crystal  symmetry  method  cell volume per atom [Å^3/atom]
trigonal Al2In2N3P  No. 156  DFT-r2SCAN  15
tetragonal Rh3Nb2Ti  No. 123  DFT-PBEsol  15